Simulation summary

compound	symmetry	system	method	remark	result
LuGa3	I4/mmm	-	r2SCAN-L	-	density of states within about 0.4 eV of the Fermi level 0.460 states/eV per atom
MgCdGe2As4	P1	-	DFT-PBEsol	-	theoretical band gap 0.2 eV
EuAuAg	C2/m	-	SevenNet-l3i5 (machine-learned potential)	-	bulk modulus 55 GPa
C18H10S4	P-1, triclinic	6 GPa	r2SCAN+D3(BJ)	-	volume 9 Å³/atom
Ba2CuO2F	R-3m	-	DFT-PBEsol	-	energy of formation -2.4 eV/atom
ScSiGeTaO8	I-4m2	-	B3LYP	-	theoretical band gap 5.8 eV
ZrTi3O8	Pm	-2.4% uniaxial strain along [010]	WC	-	theoretical band gap 2.7 eV
TiFe3Al2	P4/mmm, tetragonal	-	EAM (force field)	-	shear modulus (Hill average) 35.60 GPa; Young's modulus (Hill average) 93.94 GPa; elastic constant C11 121.2 GPa; elastic constant C12 78.05 GPa; elastic constant C13 78.51 GPa; elastic constant C33 87.25 GPa
In3BAs2Sb2	Pmm2	-	PET-MAD-S 1.6 (machine-learned potential)	without LO-TO splitting	top optical phonon 485 cm-1
NaLaNi6O8	R-3, rhombohedral	-	PBE+U	-	net moment 0.0 μB/atom
ordered Ag4Al1.5Ga1.5	Pm, monoclinic	Pm configuration, 58% heteroatomic pairs	BLYP	-	theoretical band gap 0.0 eV
C3H5NTe2	P-1	-	GW (G0W0 from HSE06)	-	theoretical band gap 4.0 eV